Simulation summary

According to rev-vdW-DF2, P_Si in TaSi2(10-12) (Si termination, depth 0.4 Å) (remark: this method missed its lab check on pure metals) has a substitutional impurity formation energy (μ_P set by gaseous PH3 minus 3/2 H2, μ_Si by bulk solid Si) of -1.09 eV and a segregation energy E_seg with respect to the same type of site at a depth of 4.2 Å (negative if this site is favoured) of -0.66 eV.

According to r2SCAN, an O interstitial in iridium monosilicide (Pnma) (p(O2) = 1 bar, compound formation neglected) (remark: not checked against measurements) has a log10 of the oxygen solubility (atoms per host atom) at 100 °C of -6.4, a log10 of the oxygen solubility (atoms per host atom) at 400 °C of -5.6 and a log10 of the oxygen solubility (atoms per host atom) at 800 °C of -5.2.